{"compound": "Cl5 Cs3 Mn1", "space_group": "I4/mcm", "method": "r²SCAN", "net magnetization [μB per atom]": 0.56}
{"compound": "Mn2 Zn3 Zr1", "space_group": "P4/mmm", "method": "r²SCAN", "net magnetization [μB per atom]": 0.00}
{"compound": "Co8 Hf1 Nb3 Ru4", "space_group": "Pm-3m", "method": "PBEsol", "net magnetization [μB per atom]": 0.72}
{"compound": "MnFe5CoNi", "space_group": "Immm", "system": "-3% biaxial strain in the (001) plane", "method": "PBEsol", "net magnetization [μB per atom]": 1.97}